First-principles data

orthorhombic ScAlN2(110) [wurtzite (10-10)]/tetragonal LaSF(001) heterointerface
functional: r²SCAN+rVV10 with HSE06 band edges
valence offset (film less substrate): 0.342 eV
conduction offset (film less substrate): 2.20 eV

cubic MgO(100)/tetragonal AgInTe2(001) heterointerface
functional: r²SCAN+rVV10 with HSE06 band edges
valence offset (film less substrate): -0.781 eV
conduction offset (film less substrate): 5.12 eV